Computed values

α-quartz silicon dioxide / r²SCAN / r2SCAN-BTE phonon thermal conductivity at 300 K, maximised over all directions: 8.40 W/mK
ordered In₀.₇₅Al₀.₂₅P [I-42m, No. 121], temperature: 300 / r2SCAN+rVV10 / r2SCAN-BTE phonon thermal conductivity at 300 K, maximised over all directions: 36.12 W/mK / isotropic average of the lattice thermal conductivity tensor at 300 K without isotopic disorder (phonon Boltzmann equation, r2SCAN meta-GGA): 35.47 W/mK / four-phonon scattering rate of heat-carrying phonons normalized to their total rate at 300 K (Boltzmann equation, r2SCAN functional): 17.5 % / mean free path above which phonons carry half of the heat at 300 K (Boltzmann transport, r²SCAN): 558.4 nm / a-axis lattice thermal conductivity at 300 K (r2SCAN, phonon BTE): 36.12 W/mK / κph(300 K) parallel to b from the Peierls–Boltzmann equation at the r²SCAN level: 36.12 W/mK
beta-NaFeO2-type cadmium germanium nitride / r²SCAN / r2SCAN-BTE phonon thermal conductivity at 300 K, maximised over all directions: 27.40 W/mK
RbAgHfTe3 [P21/m] / r²SCAN / r2SCAN-BTE phonon thermal conductivity at 300 K, maximised over all directions: 1.44 W/mK
Mg₆Al₇ intermetallic [R-3m, No. 166], temperature: 300 / r²SCAN (remark: without scattering by electrons; metallic, and in good metals electrons carry most of the heat; the lattice part leaves out scattering by electrons, so may be too high) / r2SCAN-BTE phonon thermal conductivity at 300 K, maximised over all directions: 2.77 W/mK / isotropic average of the lattice thermal conductivity tensor at 300 K without isotopic disorder (phonon Boltzmann equation, r2SCAN meta-GGA): 2.69 W/mK / a-axis lattice thermal conductivity at 300 K (r2SCAN, phonon BTE): 2.77 W/mK / κph(300 K) parallel to b from the Peierls–Boltzmann equation at the r²SCAN level: 2.77 W/mK / c-axis κ_lat at 300 K from first-principles Boltzmann transport (r²SCAN): 2.44 W/mK
Zn4TeS3 [R3m] / r2SCAN+rVV10 / r2SCAN-BTE phonon thermal conductivity at 300 K, maximised over all directions: 12.77 W/mK
ZnIn₂GeN₄ [Pmn2₁, No. 31], temperature: 300 / r²SCAN / r2SCAN-BTE phonon thermal conductivity at 300 K, maximised over all directions: 36.38 W/mK / isotropic average of the lattice thermal conductivity tensor at 300 K without isotopic disorder (phonon Boltzmann equation, r2SCAN meta-GGA): 34.30 W/mK / four-phonon scattering rate of heat-carrying phonons normalized to their total rate at 300 K (Boltzmann equation, r2SCAN functional): 3.8 % / mean free path above which phonons carry half of the heat at 300 K (Boltzmann transport, r²SCAN): 283.8 nm / a-axis lattice thermal conductivity at 300 K (r2SCAN, phonon BTE): 31.33 W/mK / κph(300 K) parallel to b from the Peierls–Boltzmann equation at the r²SCAN level: 31.99 W/mK
rock-salt barium telluride / r²SCAN / r2SCAN-BTE phonon thermal conductivity at 300 K, maximised over all directions: 8.30 W/mK
InGa₂As₃ (indium gallium arsenide) [Cc, No. 9] / r2SCAN+rVV10 / r2SCAN-BTE phonon thermal conductivity at 300 K, maximised over all directions: 18.01 W/mK
La₃Sc₅O₁₂ (lanthanum scandium oxide) [Ia-3d, No. 230] / r²SCAN / r2SCAN-BTE phonon thermal conductivity at 300 K, maximised over all directions: 3.76 W/mK
double perovskite Ba₂ScNbO₆ [Fm-3m, No. 225] / r²SCAN / r2SCAN-BTE phonon thermal conductivity at 300 K, maximised over all directions: 6.96 W/mK / lattice thermal conductivity enhancement on isotopic purification at 300 K (r2SCAN): 0.27 %
AgZn₂InS₄ (silver zinc indium sulfide) [I-42m, No. 121] / r²SCAN / r2SCAN-BTE phonon thermal conductivity at 300 K, maximised over all directions: 3.88 W/mK
BiSb₃Te₆ [Pm, No. 6] / r2SCAN+rVV10 / r2SCAN-BTE phonon thermal conductivity at 300 K, maximised over all directions: 1.79 W/mK
Cu3PSe4 [Pmn21] / r²SCAN / r2SCAN-BTE phonon thermal conductivity at 300 K, maximised over all directions: 3.34 W/mK
chalcopyrite magnesium germanium arsenide / r²SCAN / r2SCAN-BTE phonon thermal conductivity at 300 K, maximised over all directions: 17.08 W/mK
Cu₂BeSnS₄ (copper beryllium tin sulfide) [I-42m, No. 121] / r²SCAN / r2SCAN-BTE phonon thermal conductivity at 300 K, maximised over all directions: 7.24 W/mK / isotropic average of the lattice thermal conductivity tensor at 300 K without isotopic disorder (phonon Boltzmann equation, r2SCAN meta-GGA): 7.21 W/mK / four-phonon scattering rate of heat-carrying phonons normalized to their total rate at 300 K (Boltzmann equation, r2SCAN functional): 12.9 % / mean free path above which phonons carry half of the heat at 300 K (Boltzmann transport, r²SCAN): 124.6 nm / a-axis lattice thermal conductivity at 300 K (r2SCAN, phonon BTE): 7.24 W/mK / κph(300 K) parallel to b from the Peierls–Boltzmann equation at the r²SCAN level: 7.24 W/mK
Ag₂BeSiTe₄ [I-4, No. 82] / r2SCAN+rVV10 / r2SCAN-BTE phonon thermal conductivity at 300 K, maximised over all directions: 1.57 W/mK
K₄BeAs₂ (potassium beryllium arsenide) [R-3m, No. 166] / r²SCAN / r2SCAN-BTE phonon thermal conductivity at 300 K, maximised over all directions: 1.31 W/mK / lattice thermal conductivity enhancement on isotopic purification at 300 K (r2SCAN): 0.1 %
MoTeSe [P-3m1, No. 164] / r2SCAN+D4 / r2SCAN-BTE phonon thermal conductivity at 300 K, maximised over all directions: 31.88 W/mK
orthorhombic calcium zirconium oxide / r²SCAN / r2SCAN-BTE phonon thermal conductivity at 300 K, maximised over all directions: 4.65 W/mK / lattice thermal conductivity enhancement on isotopic purification at 300 K (r2SCAN): 0.89 %
Sr₂Y₂O₅ (strontium yttrium oxide) [Pbam, No. 55] / r²SCAN / r2SCAN-BTE phonon thermal conductivity at 300 K, maximised over all directions: 2.93 W/mK
MgCrO₄ (magnesium chromate) [Cmcm, No. 63] / r²SCAN / r2SCAN-BTE phonon thermal conductivity at 300 K, maximised over all directions: 13.33 W/mK
Ga₂SiS [I-42d, No. 122] / r²SCAN / r2SCAN-BTE phonon thermal conductivity at 300 K, maximised over all directions: 13.53 W/mK
Sr₂La₂O₅ (strontium lanthanum oxide) [C2/c, No. 15], temperature: 300 / r²SCAN / r2SCAN-BTE phonon thermal conductivity at 300 K, maximised over all directions: 4.74 W/mK / isotropic average of the lattice thermal conductivity tensor at 300 K without isotopic disorder (phonon Boltzmann equation, r2SCAN meta-GGA): 3.04 W/mK / four-phonon scattering rate of heat-carrying phonons normalized to their total rate at 300 K (Boltzmann equation, r2SCAN functional): 10.4 % / mean free path above which phonons carry half of the heat at 300 K (Boltzmann transport, r²SCAN): 8.8 nm / a-axis lattice thermal conductivity at 300 K (r2SCAN, phonon BTE): 4.74 W/mK / κph(300 K) parallel to b from the Peierls–Boltzmann equation at the r²SCAN level: 2.52 W/mK